Simulation summary

Calculations on calcite-type indium orthoborate with vdW-DF-cx yield a heat of formation of -2.13 eV atom⁻¹.
Calculations on the (010) surface of InAsO4 [P2/c] with band alignment in G0W0 (on r2SCAN's bands) yield a G0W0 ionization potential of 10.16 eV and a one-shot GW electron affinity at the most stable facet of 6.48 eV.
Calculations on InSe: monolayer InSe with 1 Au and 2 O added, and 1 Se removed, structure ecfc3b with our DFT code (PBEsol) yield an energy relative to the starting structure of -3.29 eV.
Calculations on monoclinic Er2ScNi2 intermetallic [C2/m] (spin-paired calculation) with r²SCAN yield a heat of formation of -0.37 eV atom⁻¹.
Calculations on monoclinic lead protactinium fluoride (PbPaF7) [P2_1/m] with r²SCAN yield a mass per unit volume of 7.01 g cm⁻³, a formation energy with respect to competing phases of -65 meV atom⁻¹ and a crystal binding energy relative to isolated atoms of 5.28 eV atom⁻¹.
Calculations on tetragonal Ac2MgSiAs [P4/nmm] with r²SCAN yield a heat of formation of -0.98 eV atom⁻¹.
Calculations on hexagonal cobalt gold oxide (CoAuO2) [P6_3/mmc] with r2SCAN+rVV10 yield a mass per unit volume of 11.03 g cm⁻³, a formation energy with respect to competing phases of -67 meV atom⁻¹ and a crystal binding energy relative to isolated atoms of 4.59 eV atom⁻¹.
Calculations on HfO2: monoclinic HfO2 with 2 N and 1 O added, structure e17d9c with r²SCAN yield an energy relative to the starting structure of -0.90 eV.
Calculations on the (1 1 2) facet of tetragonal actinium palladium silicide (AcPdSi) [I4_1md] with r²SCAN yield a γ_surf of 0.99 J m-2.
With r²SCAN, we obtain for trigonal nickel lead arsenide (Ni3Pb2As2) [P-3m1] a total magnetic moment per atom of 0.00 μB per atom.
Calculations on AlVO4 [R-3] with HSE yield a calculated smallest direct gap of 4.56 eV.
With VASP (PBE, rigid bands), we obtain for a 2% compressively strained Br/Si3Ge1/methyl film with a sheet hole concentration of 5×10¹² cm⁻² a Stark shift of the band gap of -130 meV.
Calculations on As in Si(001) (strain −1.5%, Δμ_Sb = −0.1 eV) with our DFT code (r2SCAN) yield a γ_surf of 0.416 J m-2, a chemical potential for surface clearing of -1.04 eV, a mean value of the surface stress of -0.496 N/m, a distance from a phase boundary of 0.94 eV and an energy of the segregated relative to the unsegregated state of -0.809 eV.
With r²SCAN, we obtain for NpAu2In [Fm-3m] a mass per unit volume of 14.01 g cm⁻³, a crystal binding energy relative to isolated atoms of 4.00 eV atom⁻¹ and a density of states at the Fermi level of 0.48 per eV per atom.
With HSE, we obtain for trigonal calcium zinc arsenide (CaZn2As2) [P-3m1] a calculated smallest direct gap of 1.32 eV.
Calculations on FrSbO3 [R-3] with HSE yield a calculated electronic band gap of 3.98 eV.
With r²SCAN, we obtain for tetragonal La3O4I [P4/mmm] a total magnetic moment per atom of 0.00 μB per atom.
With r²SCAN, we obtain for triclinic Al3BO6 [P-1] a mass per unit volume of 3.80 g cm⁻³, a formation energy with respect to competing phases of 138 meV atom⁻¹ and a crystal binding energy relative to isolated atoms of 6.41 eV atom⁻¹.
With a learned potential, on slabs that it relaxed and DFT didn't, we obtain for trigonal Eu2SF2 [P-3m1] a mean surface energy γ of the equilibrium morphology (slabs relaxed by ML force field, not by DFT) of 0.49 J m-2, a relative area of the predominant {hkl} family on the equilibrium crystal shape (ECS), from MLIP-optimized slabs without DFT reoptimization of 82 %, a flatness of the equilibrium crystal shape from slabs relaxed with a machine-learning potential rather than DFT of 1.1, a Wulff shape elongation (MLIP-relaxed slabs, no DFT relaxation) of 1 and a sphericity of the equilibrium crystal shape from slabs relaxed with a machine-learning potential rather than DFT of 0.84.
Calculations on tetragonal Lu2SF4 [P4/mbm] with r²SCAN yield a heat of formation of -3.86 eV atom⁻¹.
Calculations on tetragonal barium magnesium bismuth oxide (Ba2Mg2Bi2O) [I4/mmm] with r2SCAN+rVV10 yield a mass per unit volume of 6.42 g cm⁻³, a formation energy with respect to competing phases of 218 meV atom⁻¹ and a crystal binding energy relative to isolated atoms of 3.67 eV atom⁻¹.
Calculations on magnesite (magnesium carbonate) [R-3c] with HSE yield a calculated electronic band gap of 7.16 eV.
With r²SCAN, we obtain for trigonal radium barium oxide (RaBaO2) [P-3m1] a mass per unit volume of 7.33 g cm⁻³, a formation energy with respect to competing phases of 7 meV atom⁻¹ and a crystal binding energy relative to isolated atoms of 4.93 eV atom⁻¹.
With GGA-PBEsol, we obtain for tetragonal lead sulphate (PbSO4) [I4_1/a] a heat of formation of -1.49 eV atom⁻¹. When PbSO4 (BaSO4 type, Pnma) is measured, the formation enthalpy is -219.9 kcal/mol, or -1.589 eV/atom (298 K).
With r2SCAN+rVV10, we obtain for tetragonal Li2CdGeSe4 [I-4] a heat of formation of -0.86 eV atom⁻¹.
Calculations on trigonal titanium(IV) selenide (TiSe2) [P-3m1] with GGA-PBE yield a total magnetic moment per atom of 0.00 μB per atom.
With r2SCAN+rVV10, we obtain for cubic cesium protactinium oxide (CsPaO3) [Fd-3m] a calculated smallest direct gap of 3.20 eV.
Calculations on ilmenite sodium bismuthate(V) (gap: HSE06, wavelength: 589, thickness: 500) with r2SCAN with independent particles and HSE06's gap, at long wavelengths yield a zero-frequency IPA refractive index n(0) of 2.01 and a long-wavelength birefringence in the independent-particle approximation of 0.094.
Calculations on tetragonal thallium aluminum selenide (TlAlSe2) [I-4m2] with HSE06+D3 yield a calculated electronic band gap of 1.76 eV.
With r²SCAN, we obtain for He at an interstitial site (He_i) in tetragonal lanthanum titanium nitride (La3Ti2N6) [I4/mmm] a He binding energy (one added atom) of -0.93 eV, a relaxation volume of one He interstitial of 2.1 Å³ and a change in total magnetic moment of the cell on adding one He atom of 0.00 Bohr magnetons.
Calculations on 10^20.2 cm⁻³ Na-doped SnS from growth at 550 °C and anion share 1 with VASP (PBEsol with hybrid band edges) (remark: in holes, at the solubility limit) yield a log₁₀(doping limit/cm⁻³) of 20.32.
With RPBE, we obtain for the (001) surface of MnFeSb [P4/nmm] a H adsorption energy (RPBE) of 0.40 eV, a CO adsorption energy (RPBE) of -0.68 eV and a H adsorption energy minus CO adsorption energy (RPBE) of 1.09 eV.